Computed values

optB88-vdW//rev-vdW-DF2 gives the reaction SiH3CH3* → CH3* + SiH3* on Co/Si-terminated CoSi(100) precovered with 3.2 Me-amd per nm² (1.56 nm² cell, Me-amd: N,N'-dimethylacetamidinate) (remark: the same calculation in rev-vdW-DF2 missed its lab check on clean surfaces' barriers; the layer has a lower arrangement that the search missed) a reverse activation energy relative to the separately adsorbed products of 1.53 eV and a transition-state energy relative to the gas-phase reactant of 0.87 eV.
HSE06//r2SCAN+rVV10 predicts that GaN(10-10) with 4.1 × 10¹⁴ OH cm⁻² replaced by Br, starting from one OH per top Ga and one H per top N (in-plane supercell area: 0.99 nm2) has a vacuum-level shift ΔE_vac from the unmodified surface, with the slab-interior potential as reference of 0.78 eV.
transition-state theory on r2SCAN+rVV10 predicts that the reaction GaCl3(g) → GaCl2* + Cl* (dissociative adsorption; GaCl2 goes to the P atom and Cl to the In atom) at two bonded surface atoms (bare In and bare P) on clean (110) surface of InP (1.47 nm² simulation cell) (remark: this method missed its lab check on barriers) has a log10 of the rate coefficient in s⁻¹ for crossing the barrier out of the adsorbed state at 400 °C of 6.4, a log10 of the rate coefficient in s⁻¹ for crossing the barrier out of the adsorbed state at 550 °C of 7.6 and a log10 of the rate coefficient in s⁻¹ for crossing the barrier out of the adsorbed state at 700 °C of 8.4.
DFT (r2SCAN) gives Hf at the Ru/TiN coincidence phase boundary, (0001) plane of Ru against the Ti-terminated (111) plane of TiN (ground-state solute site, one solute per 1.01 nm² of interface, lattice-matched at 16:13 surface cells with a 13.9° twist, TiN strained by 0.3% and 0.3%) (remark: an idealized interface, with no sites tried inside the TiN) a shortest Hf-Ru distance from the solute of 2.63 angstrom, a q_Bader of the Hf solute of 1.63 e, a μ_Hirshfeld(Hf solute) of 0.00 Bohr magnetons and a Voronoi cell volume of the Hf solute of 14.6 Å^3.